DFT results

At the DFT (PBEsol) level, Y2GaAlN4 (C2/m, monoclinic) (+0.5% uniaxial strain along [010]) (remark: doubtful) shows a mean electron mass of 0.36 electron masses. At the r2SCAN meta-GGA level, Ti6NbAl5 (P2/m, monoclinic) (at 12 GPa) shows a density of states within about 0.4 eV of the Fermi level of 0.703 states/eV per atom.